Computed values

With r2SCAN+rVV10, we obtain for the (110) surface of tetragonal Co₂Fe₃ [P4/mmm, no. 123] (thickness t = 7.9 Å) a calculated bandgap energy of 0.0 eV.
Calculations on the (101̄1) surface of rhombohedral CuPt₄ [R3̄m, no. 166] (thickness t = 9.4 Å) with r2SCAN yield a calculated bandgap energy of 0.0 eV.
With HSE12s, we obtain for the (101̄0) surface of trigonal CrAg₂O₂ [P3̄m1, no. 164] (thickness t = 5.0 Å) a calculated bandgap energy of 0.0 eV.
Calculations on hexagonal Al₃AuY₃Ge₂ [P6̄2m, no. 189] with HSE06 yield a calculated bandgap energy of 0.0 eV.
Calculations on the (111) surface of cubic In₂Sc₆N [Fm3̄m, no. 225] (thickness t = 5.1 Å) with HISS yield a calculated bandgap energy of 0.0 eV.
With PBEsol, we obtain for orthorhombic PtCoLa₂Ge₄ [Amm2, no. 38] a calculated bandgap energy of 0.0 eV.
With HSE06, we obtain for a (100) film of Rb2MgHF3 (about 10 Å thick ({100} on the underlying tetragonal axes), with Tl for the outermost Rb) a calculated bandgap energy of 3.4 eV.
Calculations on Cd3HgS2SeTe [Amm2] with r2SCAN0 yield a calculated bandgap energy of 1.6 eV.
With r2SCAN, we obtain for the (100) surface of orthorhombic Sn₃Si₆C [Imm2, no. 44] (thickness t = 7.8 Å) a calculated bandgap energy of 0.0 eV.
With HSE06, we obtain for trigonal RhRu₄ [P3̄m1, no. 164] a calculated bandgap energy of 0.0 eV.
Calculations on the (100) surface of WPd8 [I4/mmm] (8.2 Å film) with PBEsol yield a calculated bandgap energy of 0.0 eV.
With HSE06, we obtain for the (100) surface of Ta2PtPd4 [C2/m] (13.3 Å film) a calculated bandgap energy of 0.0 eV.